With HSE06 on r²SCAN geometries, we obtain for a Ga atom (bonded to 5 O; 3.41 Å from the defect) at interstitial H (charge -1; as H on metal; nearest metals Zn at 1.6 Å, Ga at 1.8 Å, Ga at 2.4 Å, Ga at 2.8 Å and Ga at 2.9 Å) in amorphous In-Ga-Zn oxide (In:Ga:Zn = 1:4:1) (remark: such values missed their lab check; a learned potential made the glass; usually not the lowest form at this charge; includes a lasting rearrangement of the glass; the sign means little, as η is near 1) a ⁷¹Ga C_Q of 10.4 MHz. Calculations on the reaction S-S + CH3OH → S-OCH3 + H-S of one molecule with one S-S bond in vitreous GeS2 (at one 2.06 Å bond picked as typical, with the attacked S bonded to 1 S and 1 Ge, and the leaving S to 2 S at an angle of 107° to the bond, with the molecule beside it, before it reacts) with r²SCAN+rVV10 (remark: a learned potential made the glass) yield a q_Bader(attacked S) of -0.31 e, an atoms-in-molecules (AIM) net charge of the leaving sulfur of 0.03 e, a Bader charge on the O atom of the molecule of -1.18 e and a transferred-H Bader charge of 0.60 e. With r²SCAN+rVV10, we obtain for a polar Pca2_1 HfO2(001) slab between the (110) faces of two tungsten electrodes shorted together (10 cation planes thick, bcc W strained to fit the film, abrupt single-domain model, polarization counted from cubic fluorite) (remark: not checked against measurements) an out-of-plane polarization ratio P_mid-film/P_bulk of 105 %. Calculations on an Ni-atom interstitial in amorphous SiCN:H film material with hydrogen concentration of 21 at.% (mean over cells' lowest sites) with HSE06 on r²SCAN geometries (remark: not checked against measurements; the glass is a bond-switching model; the guest binds to a flaw of the glass in some cells) yield a trap level E_t − E_v (+2/+1) of 1.18 eV, a trap level E_t − E_v (+1/0) of 1.40 eV and a trap level E_t − E_v (0/-1) of 2.29 eV. Calculations on the second transition state for breaking the Si-N bond between SiF3 and NHSi(NH2)3 by F⁻ ion in water, in a cluster model of silicon nitride (3 further explicit waters, etchant at 1 mol/L, associative path; at this point: Si-O forms) with ωB97M-V/SMD//B3LYP-D4 yield a Wiberg bond order between the central Si and the leaving N of 0.69, an IAO charge on the central Si atom of 1.97 e, an IAO charge on the leaving N of -1.18 e and a Wiberg bond index of the forming Si–O bond of 0.12. With r²SCAN molecular dynamics, we obtain for the recoil ejection of GeF from the surface of clean Ge(100)-p(2×2) (buckled dimers) + 3.1 HF/nm² (kick along the outward normal to the group GeF as a whole, which has 3 Ge-Ge bonds to the surface and whose Ge lies 1.66 Å below the highest atom, 1.28 nm² cell at 0 K, one trajectory after a recoil of 6.811 eV) a Δz(GeF, t = 143.8 fs) of 3.50 angstrom, a Δz(GeF, t = 178.3 fs) of 4.01 angstrom and a Δz(GeF, t = 215.8 fs) of 4.51 angstrom. With HSE06, we obtain for Br_{O} in hafnon (HfSiO4) (remark: this method missed its lab check) a most positive stable charge state of 1 e and a lower end of the stable charge-state range of -1 e. With LAK on r²SCAN geometries, we obtain for an In atom (bonded to 5 O at 2.06 to 2.22 Å) in amorphous oxide of In and Ga in the atomic ratio 1:2 (defect-free, quenched sample 5) (remark: such values missed their lab check, which had only other elements; a learned potential made the glass; the sign means little, as η is near 1) a ¹¹⁵In NQCC (C_Q) of -132 MHz. With optB88-vdW//rev-vdW-DF2, we obtain for the reaction CH3CH(CH3)OH* → CH3C(CH3)OH* + H* on Ir(111) precovered with 2.9 PF3 per nm² (1.03 nm² cell) (remark: the same calculation in rev-vdW-DF2 missed its lab check on clean surfaces' barriers) a transition-state energy relative to the adsorbed reactant of 0.79 eV and a change in transition-state energy from the clean surface, with both energies relative to the gas of -0.24 eV. Calculations on the band of the O-H stretch of OH bonded to Al and Hf (the lower in wavenumber of 2 such; one mode per cell) at the reacting site after the step O-H* + HfCl4 → O-HfCl3* + HCl on hydroxylated (1-102) surface of α-Al2O3 at OH coverages of 4.1 nm⁻² (terminal) and 4.1 nm⁻² (bridging) (1.2 nm² cell) with PBEsol (remark: the product may have lower forms) yield a d_avg of the bonds involved in the stretching mode of 0.982 angstrom. With DD-PBE0 on HSE06 geometries, we obtain for Os_{Ti} in antiferrodistortive TiSrO3 (charge 0, spin 1, about C1 symmetry, nucleus: O with 1 Ti at 1.93 Å, 1 Os at 2.00 Å and 4 Sr at 2.72 to 2.81 Å, 2.0 Å from the atom with the most spin) (remark: some of the distortion may be the host's own) an isotropic ¹⁷O hyperfine constant A_iso of -0.16 MHz, an anisotropic ¹⁷O hyperfine coupling constant b (A∥ = a + 2b) of -3.30 MHz, a ¹⁷O nuclear quadrupole coupling e²Qq/h of -3.93 MHz and a ∫(ρ↑ − ρ↓) dV over the atom's Voronoi cell of 0.052 electrons. Calculations on the B_{Ga}–V_{Ga} pair in zinc blende GaAs (charge -1, spin 1, about Cs symmetry, nucleus: As with 1 B at 2.12 Å and 2 Ga at 2.50 Å, with the most spin) with HSE06 (remark: the isotropic part lacks core polarization; in a test radical the isotropic part was over 25% off the all-electron value) yield a ⁷⁵As A-tensor principal value closest to zero of 95.9 MHz, a ⁷⁵As principal hyperfine coupling constant of intermediate magnitude of 103 MHz and a ⁷⁵As principal hyperfine coupling constant of largest magnitude of 303 MHz. Calculations on a free-standing 0.41 nm thick (10-11) film of VSi2 (space group P6222) (9 atomic layers, both faces Si-terminated and cut 0.60 Å above the next Si layer) with RPBE on rescaled r²SCAN geometries yield a maximum atomic magnetic moment of 1.03 μ_B, an algebraically smallest magnetic moment on any atom (largest moment defined as positive) of -0.02 μ_B and a sum of local magnetic moments per 11-atom cell of 1.25 μ_B. Calculations on the reaction Si-H* + Ta(OEt)5 → Si-Ta(OEt)4* + EtOH (ligand exchange on a hydrogen-ended surface) on H-terminated Si(100)-(2×1) with one H per dimer atom (1.18 nm² cell) with rev-vdW-DF2//r²SCAN+rVV10 (remark: not checked against measurements) yield an overall barrier E_b (biggest climb from any state to a downstream state, up to and including desorption) of 1.14 eV. Calculations on a C atom (bonded to 3 F and C) of intact adsorbed CF3COOH on W(110) (clean surface) (coverage 0.88 per nm²) with PBEsol ΔSCF on r²SCAN+rVV10 geometries (remark: not checked against measurements) yield a vacuum-referenced C 1s binding-energy shift (work function of the adsorbate-free surface added) vs. gas-phase CF3COOH (C bonded to 3 F and C) of -2.48 eV. Calculations on a Ga atom (bonded to 5 O; 3.53 Å from the defect) at interstitial H (charge +1; as a hydroxyl; nearest metals Ga at 2.5 Å, Ga at 2.5 Å, Ga at 2.7 Å, Ga at 2.9 Å and Ga at 3.1 Å) in amorphous-phase Ga2O3 with HSE06 on r²SCAN geometries (remark: such values missed their lab check; a learned potential made the glass) yield a ⁷¹Ga C_Q of 26.7 MHz. With HSE06, we obtain for Tc on Ga's site in zinc-blende GaP (space group F-43m) (charge -1, spin 1/2, about C3v symmetry, nucleus: P with 4 Ga at 2.35 to 2.36 Å, 5.88 Å from the atom with the most spin, mean of 3 alike) (remark: the isotropic part lacks core polarization) a ³¹P Fermi contact hyperfine constant of 49.7 MHz and a ³¹P anisotropic hyperfine coupling constant b (A∥ = a + 2b) of 2.02 MHz. With PBEsol on rescaled r²SCAN geometries, we obtain for Cl trapped at a vacancy in hexagonal Ti (space group P6_3/mmc) (Cl next to 5 Ti, including the vacancy's formation, Cl taken from HCl with release of H2) (remark: not checked against measurements) a heat of solution without zero-point correction of 1.34 eV and a ZPE-corrected solution energy (ZPE from r2SCAN) of 1.34 eV. Calculations on F diffusion along the Σ5 (001) twist grain boundary in fcc Rh with RPBE (remark: the same calculation in r2SCAN missed its lab check) yield a migration energy of the substitutional fluorine–rhodium vacancy complex along [310] of 1.05 eV, a migration energy of the substitutional fluorine–rhodium vacancy complex along [-130] of 1.11 eV, an interstitial F migration energy along [310] of 0.85 eV and an interstitial F migration energy along [-130] of 0.85 eV. With r2SCAN, we obtain for the La_{Hf}–Li_{i} pair in monoclinic HfO2 (space group P2_1/c) (charge 0) (remark: such values missed their lab check) an initial-state ΔBE(O 1s) vs. defect-free crystal (single atom at r = 3.1 Å from defect center) of 0.24 eV, an initial-state ΔE_B(O 1s), defective minus perfect crystal, for a single atom 3.3 Å from the defect centre (lower signed value of 2 site types there) of -0.26 eV, an O 1s BE shift vs. defect-free bulk in the initial-state approximation (single atom 3.3 Å from the defect centre, higher-valued of 2 environments at this distance) of 0.27 eV, an initial-state ΔBE(O 1s) vs. defect-free crystal (single atom at r = 3.5 Å from defect center) of 0.18 eV, an initial-state ΔBE(O 1s) vs. defect-free crystal (single atom at r = 3.6 Å from defect center) of -0.40 eV and an initial-state ΔBE(O 1s) vs. defect-free crystal (single atom at r = 3.8 Å from defect center) of -0.28 eV. With r²SCAN on r²SCAN+rVV10 geometries, we obtain for an unsupported 6-cation-layer Hf0.5Zr0.5O2 (111) slab cleaved from the monoclinic P21/c phase (Hf and Zr in alternate planes, bare, doped with 2 La for Hf and 1 O vacancy per 49 Å² cell, dopants in the middle layers) (remark: not checked against measurements) a solution energy (hexagonal La2O3 consumed, monoclinic HfO2 formed) of 0.810 eV per La and an unsigned change in vacuum-level step relative to the undoped film of 0.52 eV. With RPBE on r²SCAN geometries, we obtain for Bi diffusion by exchange with a vacancy in hexagonal TaN (space group P-6m2) (on Ta's site, paired with a vacancy of Ta) (remark: not checked against measurements; a structure wasn't relaxed in its final electronic state) an E_b(solute–vacancy), with E_b > 0 for attraction of 0.87 eV. With optB86b-vdW on r²SCAN geometries, we obtain for Nb_{Os} in hexagonal Os (space group P6_3/mmc) (remark: not checked against measurements) a Nb defect formation energy (reference: elemental bulk Nb) of -0.58 eV. With ωB97M-V/C-PCM//B3LYP-D4, we obtain for aqueous-phase Ge–H bond scission in GeH3-H by water (aided by H3PO4) (3 further explicit waters, etchant at 1 mol/L, direct path with no adduct) (remark: this method missed its lab check; the change with temperature is unreliable; ωB97M-V's barriers for Ge and SiGe are far above those from measured etch rates) a log10 of the Eyring rate constant per bond (s⁻¹) at 80 °C and 1 M etchant of -15.8 and a log10 of the Eyring rate constant per bond (s⁻¹) at 160 °C and 1 M etchant of -11.8. With r2SCAN, we obtain for Ni_{Zr} in orthorhombic ZrSi2 (space group Cmcm) (remark: not checked against measurements) a solution energy of Ni relative to bulk Ni and bulk Zr of 2.88 eV. Calculations on the reaction MoO2Cl2(g) + 5 SiH2I2(g) → MoSi2(s) + SiCl2(g) + 2 SiO(g) + 5/2 H2(g) + 5 HI(g) + 5 I(g) with RPBE//rev-vdW-DF2 (remark: this method missed its lab check, putting depositions too far uphill) yield an electronic energy of reaction of 13.28 eV, a Δ_rG at 200 °C, p_i = 1 bar for every gas of 7.76 eV, a Δ_rG at 300 °C, p_i = 1 bar for every gas of 6.69 eV and a Δ_rG at 400 °C, p_i = 1 bar for every gas of 5.62 eV. With PW6B95-D3(BJ)//ωB97X-D3(BJ), we obtain for the gas-phase oxidative addition Ru(C2H5)Cp(CO) + HF → RuH(C2H5)CpF(CO) (remark: the same calculation in ωB97M-V missed its lab check on activation energies; part of the path wasn't followed, so the barrier may be higher) an activation enthalpy ΔH‡ at 298 K for the singlet pathway from isolated reactants of 88.0 kJ mol⁻¹. With PBEsol, we obtain for perovskite CaTiO3:Na,F (1 Na_Ca + 1 F_O per 8 f.u.) (lowest arrangement found, stress-free, space group Pm) (remark: not checked against measurements) a calculated band-gap energy of 2.46 eV. With G0W0@ωB97X-D3(BJ)//ωB97X-D3(BJ), we obtain for gaseous In(NEtMe)2 (name: bis(ethylmethylamido)indium) (remark: not checked against measurements) a binding energy of occupied level 1 counted down from the HOMO, degenerate levels counted once of 7.1 eV, a binding energy of occupied level 2 counted down from the HOMO, degenerate levels counted once of 7.7 eV, a binding energy of occupied level 3 counted down from the HOMO, degenerate levels counted once of 8.2 eV, a binding energy of occupied level 4 counted down from the HOMO, degenerate levels counted once of 10.1 eV, a binding energy of occupied level 5 counted down from the HOMO, degenerate levels counted once of 10.5 eV and a binding energy of occupied level 6 counted down from the HOMO, degenerate levels counted once of 11.9 eV. Calculations on the reaction CoCp2* → Co(cyclo[CCHCHCHCH])(Cp)* + H* on Co/Si-terminated CoSi(100) precovered with 10.2 H per nm² (1.56 nm² cell) with harmonic transition-state theory on optB88-vdW//rev-vdW-DF2 (remark: the same calculation in rev-vdW-DF2 missed its lab check on clean surfaces' barriers; any barrier to entering the layer is left out; may be too fast, as any rise to the separated fragments isn't counted) yield a decadic logarithm of the reactive sticking coefficient at 300 °C in the absence of blocking by the layer of -0.1. Calculations on the Ti_{Si}–O_{i} pair in 4H-SiC (in its lowest form at each charge) with DD-r²SCAN (remark: not checked against measurements) yield a lowest principal value of the elastic dipole tensor for q = +1, E_F = E_VBM (positive = expansive) of 4.5 eV, an elastic dipole tensor, middle principal component, q = +1, E_F at VBM, positive if the defect expands the lattice of 20.3 eV and a largest principal value of the elastic dipole tensor in charge state +1 with the Fermi level at the VBM (positive for lattice expansion) of 38.0 eV. With PBEsol, we obtain for randomly placed S atoms on N sites in cubic TiN (space group Fm-3m) (2.9 per 100 lattice sites, or 6% of the N sites) a density of states at the Fermi level of 0.41 states/(eV atom).